{"compound": "Cu3Au-type Pt3Sn", "system": "-2.25% equibiaxial strain in (110), other strain components zero", "method": "GGA-PBEsol", "remark": "without LO-TO splitting", "highest-frequency Γ mode without LO–TO splitting [cm-1]": 200}
{"compound": "Au1 Cu1 Sn2", "space_group": "Pmma", "system": "uniaxial strain ε = +1.5% along [010]", "method": "SevenNet-0 (machine-learned potential)", "total energy per atom referenced to zero strain [meV per atom]": 0.432, "uniaxial stress (+ tensile, − compressive) [GPa]": 0.434}